DFT results

With HSE06, we obtain for a neutral Cu vacancy in NiAgCu2 (I4/mmm) (32-atom cell) a density of states within about 0.4 eV of the Fermi energy of 0.287 states/eV per atom.
Calculations on RuFe2Ga (F-43m, cubic) with MGGAC yield a density of states within about 0.4 eV of the Fermi energy of 0.725 states/eV per atom, a DOS spin polarization near E_F of -54.48 % and a highest spin magnetic moment among all atomic sites of 2.917 μB.
With MN12-SX, we obtain for a Pb substitutional on Ni (Pb_Ni) in HfNi2Si2 (I4/mmm, tetragonal) (25% Pb-doped) a density of states within about 0.4 eV of the Fermi energy of 0.221 states/eV per atom.
Calculations on an As substitutional on S (As_S) (site 1 of 4) in W3SnS4Se4 (Pm, monoclinic) (site fraction 1/8) with HSE06+D3(BJ) yield a density of states within about 0.4 eV of the Fermi energy of 0.252 states/eV per atom.
Calculations on a neutral Mn-on-Fe antisite (Mn_Fe) (site 2 of 3) in MnFe3B4 (Pmm2, orthorhombic) (32-atom simulation cell) with r2SCAN+rVV10 yield a density of states within about 0.4 eV of the Fermi energy of 0.403 states/eV per atom, a DOS spin polarization near E_F of -29.79 %, a total spin magnetic moment of the cell of 33.5 μB and a highest spin magnetic moment among all atomic sites of 2.507 μB.
With v2-sregTM, we obtain for LaY3Te4 (Cmmm) a density of states within about 0.4 eV of the Fermi energy of 0.622 states/eV per atom.
Calculations on Y3Sc3AsS5 (Cm, monoclinic) with HISS yield a density of states within about 0.4 eV of the Fermi energy of 0.364 states/eV per atom and an energy of mixing ΔE_mix (reference states: Sc6AsS5 and Y6AsS5, both in space group C2/m) of 24.16 meV per atom.
With MS-B86bl, we obtain for Ir substituting for Pt (next to 3 Pt and 3 Te) in mitrofanovite Pt3Te4 (R-3m) (1 in 12) a density of states within about 0.4 eV of the Fermi energy of 0.347 states/eV per atom.
With r2SCAN, we obtain for a Mn substitutional on Cu (Mn_Cu) in Co2PtCu2 (C2/m, monoclinic) (site fraction 1/14) (remark: doubtful: the cells may differ in a second way, such as a distortion that only some of them made, so their differences needn't come from the stated change) a density of states within about 0.4 eV of the Fermi energy of 0.659 states/eV per atom, a DOS spin polarization near E_F of -52.50 %, a total spin magnetic moment of the cell of 31.58 μB and a highest spin magnetic moment among all atomic sites of 3.797 μB.
With r2SCAN, we obtain for Zn substituting for Cu in Cu3SbS4 (P-43m) (1 in 12) a density of states within about 0.4 eV of the Fermi energy of 0.270 states/eV per atom.
Calculations on Nb4WAl (C2/m, monoclinic) with HSE12s yield a density of states within about 0.4 eV of the Fermi energy of 0.755 states/eV per atom.
Calculations on Ta5Fe (C2/m, monoclinic) with HSE12s yield a density of states within about 0.4 eV of the Fermi energy of 0.798 states/eV per atom, a DOS spin polarization near E_F of -5.11 % and a highest spin magnetic moment among all atomic sites of 3.402 μB.
With HSE06, we obtain for Sn2SiGe3 (I-4m2, tetragonal) a density of states within about 0.4 eV of the Fermi energy of 0.014 states/eV per atom.
Calculations on Ca3Au2Zn9 (C2/m) with mBEEF yield a density of states within about 0.4 eV of the Fermi energy of 0.368 states/eV per atom.
With optB86b-vdW, we obtain for Sr2TiTaO6 (Fm-3m, cubic) a density of states within about 0.4 eV of the Fermi energy of 0.207 states/eV per atom.
Calculations on an Al substitutional on Si (Al_Si) in Rh4NiSi2 (R-3m, rhombohedral) (site fraction 1/8) with PBEsol yield a density of states within about 0.4 eV of the Fermi energy of 0.873 states/eV per atom and a DOS spin polarization near E_F of -3.93 %.
Calculations on a neutral Cu-site vacancy (V_Cu) (site 3 of 3) in Sr2LaCu9 (C2/m, monoclinic) (36-atom simulation cell) with PBEsol yield a density of states within about 0.4 eV of the Fermi energy of 0.536 states/eV per atom.
Calculations on a neutral Cu-site vacancy (V_Cu) in Pd2CuSn (P4/mmm, tetragonal) (32-atom simulation cell) with PBEsol yield a density of states within about 0.4 eV of the Fermi energy of 0.371 states/eV per atom.
Calculations on HfZr2TiN4 (C2/m, monoclinic) with HISS yield a density of states within about 0.4 eV of the Fermi energy of 0.305 states/eV per atom.
Calculations on CrCo7 (Fm-3m, cubic) with MS0 yield a density of states within about 0.4 eV of the Fermi energy of 0.606 states/eV per atom, a DOS spin polarization near E_F of 53.13 % and a highest spin magnetic moment among all atomic sites of 2.244 μB.
With HSE06, we obtain for W2NiP3 (C2/m) a density of states within about 0.4 eV of the Fermi energy of 0.319 states/eV per atom.
With r2SCAN, we obtain for a neutral Rh vacancy in Rh2Pd (P-3m1) (27-atom cell) a density of states within about 0.4 eV of the Fermi energy of 1.517 states/eV per atom.
With r2SCAN, we obtain for a neutral H interstitial in rock-salt SnAs (Fm-3m) (32-atom cell) a density of states within about 0.4 eV of the Fermi energy of 0.319 states/eV per atom.
With OFR2, we obtain for L12 TiCo3 (Pm-3m, cubic) a density of states within about 0.4 eV of the Fermi energy of 1.010 states/eV per atom, a DOS spin polarization near E_F of -64.31 % and a highest spin magnetic moment among all atomic sites of 1.105 μB.
Calculations on a Ga substitutional on Co (Ga_Co) in MnRhCoGe (F-43m, cubic) (25% Ga-doped) with optB86b-vdW yield a density of states within about 0.4 eV of the Fermi energy of 0.511 states/eV per atom, a DOS spin polarization near E_F of -3.63 %, a total spin magnetic moment of the cell of 19.31 μB and a highest spin magnetic moment among all atomic sites of 3.361 μB.
With mBEEF, we obtain for a neutral Al-on-Ca antisite in Ca2MgAg3Al4 (P-4m2) (30-atom cell) a density of states within about 0.4 eV of the Fermi energy of 0.411 states/eV per atom.
Calculations on an Ag substitutional on Fe (Ag_Fe) in D019 Fe3Ga (P63/mmc, hexagonal) (8.33% Ag-doped) with PBEsol yield a density of states within about 0.4 eV of the Fermi energy of 0.745 states/eV per atom, a DOS spin polarization near E_F of -24.88 %, a total spin magnetic moment of the cell of 23.78 μB and a highest spin magnetic moment among all atomic sites of 2.278 μB.
Calculations on a neutral Rh-site vacancy (V_Rh) in La2Rh3Au (R-3m, rhombohedral) (24-atom simulation cell) with OFR2 yield a density of states within about 0.4 eV of the Fermi energy of 0.680 states/eV per atom.
Calculations on Sr2PtZn3Ga4 (P-4m2, tetragonal) with BEEF-vdW yield a density of states within about 0.4 eV of the Fermi energy of 0.446 states/eV per atom.
With r2SCAN, we obtain for CrRu2Zn (P4/mmm) a density of states within about 0.4 eV of the Fermi energy of 0.786 states/eV per atom.
Calculations on a Si substitutional on Al (Si_Al) (site 3 of 3) in La2Au3Al4Ge (C222, orthorhombic) (site fraction 1/12) with HISS yield a density of states within about 0.4 eV of the Fermi energy of 0.290 states/eV per atom.
With WC, we obtain for FeCo2Ge (Fm-3m, cubic) a density of states within about 0.4 eV of the Fermi energy of 1.153 states/eV per atom, a DOS spin polarization near E_F of -68.37 %, a highest spin magnetic moment among all atomic sites of 2.718 μB, a magnetocrystalline anisotropy per atom (positive favours an easy axis over an easy plane) of 0.000 meV per atom, a magnetocrystalline anisotropy energy per unit volume (positive values favor an easy axis) of 0.000 MJ/m³ and an element-resolved orbital moment for the most magnetic element of 0.087 μB.